formula; case; functional; remark; result
bare copper(111); "reaction Ru(PhEt)(Et-chd) → Ru(Et-chd)* + PhEt* (Ru(PhEt)(Et-chd) = (1-ethyl-1,4-cyclohexadiene)(ethylbenzene)ruthenium) at a full inhibitor layer of 3-hexyne (bound by hexyne → C6H9* + ½ H2; 2.7 per nm²), less one molecule per cell,, 1.48 nm² supercell, gas pressure 10 Pa"; transition-state theory on r2SCAN+rVV10; "not checked against measurements; from a constrained structure, not a true saddle; the inhibitors move aside, over an unknown barrier; with estimated vibrations"; "Arrhenius activation energy of the reaction from the adsorbed state at 250 °C 0.90 eV; log10 of the pre-exponential factor for the reaction from the adsorbed state in s⁻¹ at 250 °C 14.0; base-10 logarithm of the unimolecular rate constant from the adsorbed state in s⁻¹ at 250 °C 5.4; log10 of the backward rate constant (s⁻¹) at 250 °C 9.1; log10 of the forward rate per site in s⁻¹ at 250 °C, ignoring the reverse reaction -0.1"
bare ruthenium(0001); "reaction C5H7N2* + H2 → IMe + H* at a full inhibitor layer of 1,3-dimethylimidazol-2-ylidene (bound by IMe → C5H7N2* + ½ H2; 3.8 per nm²), 1.57 nm² supercell, gas pressure 10 Pa"; transition-state theory on rev-vdW-DF2//r2SCAN+rVV10; "r2SCAN+rVV10 missed its lab check on layers' densities and losses; a barrierless path may exist; the saddle may be that of another motion"; "Arrhenius activation energy of the reaction from the adsorbed state at 250 °C 0.51 eV; base-10 logarithm of the unimolecular rate constant from the adsorbed state in s⁻¹ at 250 °C 5.2; log10 of the backward rate constant (s⁻¹) at 250 °C 7.4; base-10 logarithm of the reactive sticking coefficient, 250 °C -9.2"
OH-terminated amorphous SiO2 (4.1 OH nm⁻²); "reaction O-H* + Co(iPr-amd)2 → O-Co(iPr-amd)* + HiPr-amd (Co(iPr-amd)2 = bis(N,N'-diisopropylacetamidinato)cobalt) at a full inhibitor layer of (dimethylamino)trimethylsilane (bound by SiMe3(NMe2) + H* → SiC3H9* + C2H7N; 2.8 per nm²), less one molecule per cell,, 1.45 nm² supercell, gas pressure 10 Pa"; transition-state theory on r2SCAN+rVV10; "not checked against measurements; one patch of a glass that a learned potential made; the slab has a lower form; with estimated vibrations"; "Arrhenius activation energy of the reaction from the adsorbed state at 250 °C 0.32 eV; log10 of the pre-exponential factor for the reaction from the adsorbed state in s⁻¹ at 250 °C 11.0; base-10 logarithm of the unimolecular rate constant from the adsorbed state in s⁻¹ at 250 °C 7.9; log10 of the backward rate constant (s⁻¹) at 250 °C 5.8; Arrhenius activation energy of the gaseous product's desorption step, 250 °C 1.19 eV; lg(A/s⁻¹), desorption of the gaseous product, T = 250 °C 19.2"
bare TiN(100) slab; "reaction C5H7N2* + H2 → IMe + H* at a full inhibitor layer of 1,3-dimethylimidazol-2-ylidene (bound by IMe → C5H7N2* + ½ H2; 3.4 per nm²), 1.78 nm² supercell, gas pressure 10 Pa"; transition-state theory on optB88-vdW//r2SCAN+rVV10; "r2SCAN+rVV10 missed its lab check on layers' densities and losses; a higher saddle may lie on the way"; "Arrhenius activation energy of the reaction from the adsorbed state at 250 °C 0.98 eV; base-10 logarithm of the unimolecular rate constant from the adsorbed state in s⁻¹ at 250 °C 0.9; log10 of the backward rate constant (s⁻¹) at 250 °C 6.8; base-10 logarithm of the reactive sticking coefficient, 250 °C -15.6"
bare amorphous HfO2; "reaction Ru(tmm)(CO)3 → Ru(tmm)(CO)2* + CO (Ru(tmm)(CO)3 = tricarbonyl(trimethylenemethane)ruthenium) at a full inhibitor layer of (dimethylamino)trimethylsilane (bound by SiMe3(NMe2) → SiC3H9* + C2H6N*; 0.8 per nm²), 1.19 nm² cell, gas at 10 Pa"; transition-state theory on ωB97M-V//r2SCAN+rVV10; "not checked against measurements; one patch of a glass that a learned potential made; with estimated vibrations"; "Arrhenius activation energy of the reaction from the adsorbed state at 250 °C 1.63 eV; base-10 logarithm of the unimolecular rate constant from the adsorbed state in s⁻¹ at 250 °C -2.6; log10 of the backward rate constant (s⁻¹) at 250 °C 6.6; base-10 logarithm of the reactive sticking coefficient, 250 °C -10.8"
bare W(110); "reaction HfCp2Me2 → Hf(C5H5)2Me* + Me* (HfCp2Me2 = bis(cyclopentadienyl)dimethylhafnium) at a full inhibitor layer of aniline (bound by aniline → C6H6N* + ½ H2; 2.7 per nm²), less one molecule per cell,, 1.48 nm² cell, gas at 10 Pa"; transition-state theory on optB88-vdW//r2SCAN+rVV10; "not checked against measurements; a lower path may exist; with estimated vibrations"; "Arrhenius activation energy of the reaction from the adsorbed state at 250 °C 0.83 eV; base-10 logarithm of the unimolecular rate constant from the adsorbed state in s⁻¹ at 250 °C 2.0; log10 of the backward rate constant (s⁻¹) at 250 °C 5.5; log10 of the forward rate per site in s⁻¹ at 250 °C, ignoring the reverse reaction -1.7"